DFT results

| crystal | system | functional | remark | E_form (EF = electrode Fermi level, μ referenced to molecular N2 and O2) [eV] |
|---|---|---|---|---|
| N_O substitutional defect in the W(110)/m-HfO2(010)/W(110) heterostructure | interface 1, 1.5 Å from the electrode's outermost plane, site bonded to 1 Hf and 2 W, 9.4×10¹³ /cm² | DFT-HSE06 | one site in one model; the defect moves or rebonds away from this site; includes a wider rearrangement of the stack; not checked against measurements | 1.86 |